Compound & Space group & System & Method & Remark & Result \\
\hline
rhombohedral ordered Sn0.6Si0.4 & R-3m, rhombohedral & (0001)-plane biaxial strain: +1% & DFT (r2SCAN) & - & lattice constant a 4.371 Å; lattice constant c 52.89 Å; density 4.695 g/cm³; mean distance to the nearest neighbour 2.569 Å; shortest distance from Si to its first shell of neighbours 2.351 Å; longest distance from Si to its first shell of neighbours 2.654 Å \\
monoclinic SnGeSSe3 & P2_1/m, monoclinic & - & r2SCAN+D3(BJ) & - & computed smallest direct gap 0.582 eV \\
cubic BaPtSn & P2_13, cubic & - & DFT (r2SCAN) & - & density 8.204 g/cm³; mean distance to the nearest neighbour 2.828 Å; lattice constant a 7.148 Å; mean distance from the Ba site to its 4 nearest neighbours 3.462 Å \\
Ca2NCl & R-3m & +1.5% shear strain between [1-100] and [11-20] & DFT (PBEsol) & - & energy relative to the unstrained cell 0.629 meV/atom; shear stress 0.725 GPa \\
tetragonal BaSrTa2O6 & P4/mmm, tetragonal & - & mBEEF & - & density of states within about 0.2 eV of the Fermi level 0.244 states/eV per atom \\
monoclinic Ca3MgIn16 & Pm, monoclinic & - & DFT (PBEsol) & - & mean distance from the In site to its first shell of neighbours 3.085 Å \\
Pd5In2 & Cccm & - & PET-OMat-S (machine-learned potential) & - & formation energy -0.44 eV per atom \\
TiPt2Al & P4/mmm & -3% biaxial strain in the (001) plane & SCAN & doubtful & energy relative to the unstrained cell 19.38 meV/atom \\
TaNb5W4Co2 & I4mm & - & DFT (PBEsol) & - & density of states within about 0.4 eV of the Fermi level 0.912 states/eV per atom \\
Sr2Au3ZnGa4 & P-4m2 & - & DFT (r2SCAN) & - & formation energy -0.59 eV per atom \\
monoclinic Ni4Au2CuAgPb8 & C2/m, monoclinic & - & DFT (r2SCAN) & - & shortest distance from Pb to its first shell of neighbours 2.649 Å; longest distance from Pb to its first shell of neighbours 2.924 Å \\
monoclinic SnReS4 & P2/m, monoclinic & in the SnReSe4 lattice & DFT (LDA) & - & net magnetic moment 0.12 μB per atom \\
trigonal LaRh2O6 & P-31m, trigonal & (10-10)-plane biaxial strain: -1.2% & MACE-MPA-0 (machine-learned potential) & - & energy relative to the unstrained cell 2.300 meV/atom; mean in-plane stress, positive in tension -2.260 GPa \\
monoclinic ordered Sb4Se0.5S2.5 & C2/m, monoclinic & - & MACE-MPA-0 (machine-learned potential) & doubtful: it includes the strain energy of another functional's geometry & formation energy -0.13 eV per atom \\
cubic Ca2CdSeO6 & Fm-3m, cubic & - & DFT (PBEsol) & without LO-TO splitting & highest zone-center phonon frequency 782 cm⁻¹ \\
trigonal RbAlSe2O8 & P-3m1, trigonal & P = 8 GPa & DFT (PBEsol) & - & median energy of the optical transitions 10.46 eV \\
tetragonal Sc3Cu2Li & P4/mmm, tetragonal & in the Sc3Cu2Zn lattice & DFT (PBEsol) & - & bulk modulus 75 GPa \\
cubic TlPbBr3 & Pm-3m, cubic & - & DFT (r2SCAN) & - & mean electron effective mass 0.61 electron masses \\
hexagonal Nb4ZnC2As & P-6m2, hexagonal & - & MACE-MPA-0 (machine-learned potential) & - & elastic constant C44 104.7 GPa; Poisson's ratio (Hill average) 0.291; longitudinal speed of sound in a polycrystal 6.137 km/s; transverse speed of sound in a polycrystal 3.331 km/s; elastic Debye temperature 451.3 K \\
Fe2Ga2Te5 & P-3m1 & - & rVV10 & not the ground state & net magnetic moment 0.60 μB per atom \\
trigonal V2Sn3S2Se8 & P3m1, trigonal & - & rev-vdW-DF2 & - & net magnetic moment 0.15 μB per atom \\
monoclinic C2H3AuClN & P2_1/m, monoclinic & P = 1.5 GPa & r2SCAN+D3(BJ) & - & longest distance from Cl to its first shell of neighbours 2.283 Å; change in volume -8.917 % \\
monoclinic ScCuV2O7 & C2, monoclinic & - & PBEsol+U & - & computed smallest direct gap 1.762 eV \\
orthorhombic TiPt3Li2 & Cmmm, orthorhombic & - & PET-OMAD-S (machine-learned potential) & - & bulk modulus 139 GPa \\
hexagonal Y3FeGa5 & P-62m, hexagonal & - & SevenNet-l3i5 (machine-learned potential) & - & volume 19.6 Å³ per atom \\
orthorhombic ZnGaSnBi3 & Imm2, orthorhombic & under +6.75% shear between [001] and [100] & HSEsol & - & density of states within about 0.2 eV of the Fermi level 0.091 states/eV per atom \\
chalcopyrite copper aluminium diselenide & - & (100)-plane biaxial strain: -1.5% & DFT (PBEsol) & - & mean electron effective mass 0.11 electron masses \\
trigonal WPtS4 & P-3m1, trigonal & - & SCAN & - & density of states within about 0.2 eV of the Fermi level 0.183 states/eV per atom \\
AgCu2F4 & P-42m & at 1 GPa & r2SCAN+rVV10 & - & density of states within about 0.2 eV of the Fermi level 0.478 states/eV per atom; spin polarisation near the Fermi level -100 %; largest spin moment on one atom 0.429 μB \\
Ta2W9Mo & P-3m1 & -0.8% biaxial strain in the (11-20) plane & DFT (PBEsol) & - & volume 15.8 Å³ per atom \\
monoclinic Ga2SSeTe & Cm, monoclinic & - & GW (G0W0@HSE06) & - & computed smallest direct gap 2.163 eV \\
orthorhombic Ag2CoGeSe4 & Pmn2_1, orthorhombic & - & DFT (PBEsol) & not the ground state & formation energy -0.09 eV per atom \\